First-principles data

[PBE0@PBE] chalcopyrite MgSiN2(110), 9.8 Å slab: calculated band-gap energy = 4.67 eV [experimental value: bulk MgSiN2 (Pna21): band gap 5.6 eV (X-ray emission and absorption)]
[r2SCAN+D3(BJ)] CsTlClI(110) [P4mm, #99], 6.8 Å slab (remark: doubtful: it includes the strain energy of another functional's geometry): surface energy per unit area = 0.13 J m⁻²
[r2SCAN+D3(BJ)] 4H-Ge [P6_3/mmc, #194], Ga(Ge) center (site 2 of 2), 3.12% Ga doping, -3% biaxial strain in the (0001) plane: calculated occupied-unoccupied gap = 0.000 eV
[HSE06@PBE] BiSbS3 [Pnma, #62], 2D sheet, layer number N = 1: ionization potential (IP) = 6.19 eV
[SevenNet-l3i5 (machine-learned potential)] Al3InO6 [R3]: bulk modulus = 201 GPa
[GGA-PBE] BaCd3O4 [Pm-3m, #221]: Hill shear modulus = 36.54 GPa, polycrystalline Young's modulus (Hill) = 97.31 GPa, isotropic Poisson ratio (VRH) = 0.331, v_L (polycrystal) = 4.565 km s⁻¹, polycrystalline transverse sound velocity = 2.292 km s⁻¹, elastic Debye temperature θ_D = 303.3 K
[PBE+D3(BJ)] WSSe [P-3m1, #164], 2D sheet, layer count 5 (remark: doubtful): ionization potential (IP) = 4.46 eV
[GGA-PBE] ScTaN2 [P6_3/mmc, #194], V(N)⁰ center, 32-site supercell: average outward displacement of the defect's nearest neighbors = 0.027 Å, maximum host-atom displacement = 0.037 Å
[SevenNet-0+D3(BJ) (machine-learned potential)] antiperovskite Sr3PbO [Pm-3m, #221], Cl(O) center, substitution level 1/7: substitution energy = 2.21 eV
[GGA-PBE] Ga2AlAs3(100) [Imm2, #44], 10.0 Å slab: ionization potential (IP) = 5.04 eV
[DFT-LDA] WGeSi [I4mm, #107]: mean density of states in a window of roughly ±0.2 eV centred on E_F = 0.169 states/eV per atom, avg. Fermi velocity v_F = 4.900 10⁵ m/s
[revPBE+D3(BJ)] wurtzite InN(11-20), 3.6 Å slab: ionization potential (IP) = 5.40 eV
[PET-MAD-S 1.6 (machine-learned potential)] Sn4Se7S [P1, #1]: heat of formation = -0.39 eV atom⁻¹
[GGA-PBE] anatase TiO2: calculated band-gap energy = 2.08 eV [experimental value: band gap 3.2 eV (anatase, bulk)]
[r²SCAN] Ge3Si4 [P1]: unit cell dimension a = 3.912 Å, cell parameter along the b axis = 6.770 Å, c lattice constant = 11.72 Å
[PW91] antifluorite Rb2S: calculated band-gap energy = 2.04 eV
[GGA-PBE] SnGeO4(001) [P-42_1m, #113], 6.1 Å slab: ionization potential (IP) = 7.85 eV
[r²SCAN] α-cristobalite-like CO2(100), 9.9 Å slab: ionization potential (IP) = 8.64 eV
[HSE06@PBE] alpha-CdIn2Se4, S(Se) center, substitution level 1/16: calculated width of the largest electronic gap close to E_F = 1.664 eV, calculated occupied-unoccupied gap = 1.664 eV [experimental value: undoped CdIn2Se4 (α, P-42m): band gap 1.55 eV (indirect, photoconductivity)]
[HSE06@PBE] WMo3S8 [Pmm2, #25], V(S)⁰ center (site 4 of 4), 24-site supercell: calculated width of the largest electronic gap close to E_F = 0.763 eV, calculated occupied-unoccupied gap = 0.763 eV
[GGA-PBE] Sn2Ge2C(010) [Cm, #8], 7.9 Å slab: calculated min. direct gap = 0.240 eV
[r²SCAN] BiSb3Te6, I substituting for Te (site 3 of 6) in a sheet, 1 in 18 (remark: doubtful): E_vac − E_F = 4.46 eV
[DFT-LDA] NaZnSb [P4/nmm, #129], Ga(Zn) center, substitution level 1/8 (remark: doubtful: it includes the strain energy of another functional's geometry): substitution energy = 0.03 eV
[GGA-PBEsol] CrRuCuIn [P4mm, #99] (remark: not the ground state): calculated band-gap energy = 0.00 eV
[r²SCAN] C16 Zr2Rh(101), 8.4 Å slab: E_vac − E_F = 3.69 eV
[PET-OMat-S (machine-learned potential)] alpha′-Ag3In [Pm-3m], (111) surface, 7.2 Å film: surface energy per unit area = 0.58 J m⁻²
[HSE06@PBE] SnSi5C6 [P3m1], neutral Sn interstitial, 36-atom cell: calculated width of the largest electronic gap close to E_F = 1.219 eV, calculated occupied-unoccupied gap = 1.219 eV
[HSE06@PBE] InS [C2/m, #12]: calculated band-gap energy = 1.39 eV [experimental value: InS (orthorhombic, Pnnm): band gap 1.9 eV]
[r2SCAN+D3(BJ)] HfZrS3Te [Cm, #8]: volume per atom = 25.1 Å^3/atom
[r²SCAN] ScInO3 [R3c, #161]: hole conductivity effective mass (directional harmonic mean) = 1.964 m₀
[GGA-PBE] HfTiO4(001) [P-42_1m, #113], 12.3 Å slab (remark: doubtful: it includes the strain energy of another functional's geometry): surface energy per unit area = 1.75 J m⁻²
[DFT-LDA] BiSb3S3Te3 [Cm, #8], S(i)⁰ center, 30-atom cell, μ_i = μ_i(pure element) (remark: doubtful: it includes the strain energy of another functional's geometry): defect formation energy = 0.54 eV